According to DFT-r2SCAN, the lanthanum cobalt phosphide LaCoP in I4₁md has a site-averaged Co spin moment (incl. induced contributions) of 1.01 μ_B.

According to DFT-r2SCAN, the strontium rhodium iridium boride Sr₂Rh₃Ir₂B₄ in Fmmm has a g(EF) of 0.34 per eV per atom.

According to DFT-r2SCAN, Y2Sc2Rh in C2/c has a volume magnetization μ0M of 0.088 T and a spin polarisation at the Fermi level of 0.0 %.

At the DFT-r2SCAN level, IrAg2Sn8 in P-1 shows a DOS(EF) (with SOC) of 0.40 per eV per atom.

According to DFT-r2SCAN, C4H4O6Pb in P212121 has an Eg (r2SCAN, no SOC) of 4.32 eV.

At the r²SCAN+rVV10 level, C₁₀H₇Cl₂NO in P1̄ shows a bandgap pressure coefficient αP of -159 meV/GPa, a calculated bandgap volume deformation potential αV of 1.98 eV, a calculated derivative of the smallest direct gap with respect to ln V of 1.69 eV and a bulk modulus B of 12.4 GPa.

According to DFT-r2SCAN, the rubidium actinium platinum oxide RbAcPtO₃ in C2/m has an energy above the hull (EAH) of 26 meV per atom, a cohesive energy of the solid of 5.19 eV atom⁻¹, a ρ_calc of 8.55 g/cc and a formation energy per atom including spin-orbit coupling of -2.104 eV atom⁻¹.

At the DFT-r2SCAN level, the yttrium platinum zinc boride Y₂Pt₆ZnB in R3̄m shows an optical absorption per unit volume of a small spherical particle in water between 400 and 700 nm of 14 μm²/μm³ and an optical absorption per unit volume of a small spherical particle in water between 700 and 1350 nm of 5.1 μm²/μm³.

According to r²SCAN+U shifted to the HSE06 gap, AgNiCoF6 in C2/c has a calculated excess of the optical onset over the energy gap of 0.00 eV, an E_onset (direct absorption, α = 10/μm) of 1.79 eV, an α at 589 nm (direct transitions only) of 26 per μm and a photovoltaic efficiency limit of a 0.5 μm film from direct optical transitions of 27.0 %.

According to r²SCAN+U, Ba₂Mn(OH)₆ in P2₁/c has an average Bader charge of Ba of 1.63 e, an average Bader charge of Mn of 1.54 e, an average Bader charge of O of -1.34 e and an average Bader charge of H of 0.54 e.

According to DFT-HSE06, Mg₇NiSi₄O₁₆ in P1̄ has a calculated direct gap Eg^dir of 6.00 eV.

At the r²SCAN+rVV10 level, the 119Sn Mössbauer parameters of bismuth tin selenide Bi₂Sn₃Se₆ in R3̄m shows an average isomer shift relative to CaSnO₃ or SnO₂ of 3.71 mm/s.